crystal & symmetry & method & formation energy [eV atom⁻¹] \\
\hline
Ta2SiO7 & Cmmm & r2SCAN+rVV10 & -2.9 \\
W₉C & C2/m & r²SCAN & 0.0 \\
Si₃BN₅ & P3̄ & r²SCAN & -1.3 \\
LaNbF₇ & P1̄ & r2SCAN+rVV10 & -3.8 \\
Sc2SnS4 & Pnma & r²SCAN & -1.7 \\
Y₂RuO₇ & P1̄ & r2SCAN+rVV10 & -2.4 \\
LaPtPO & P21/m & r2SCAN+rVV10 & -2.1 \\
Mn₂CoZn & P4/nmm & r²SCAN & -0.2 \\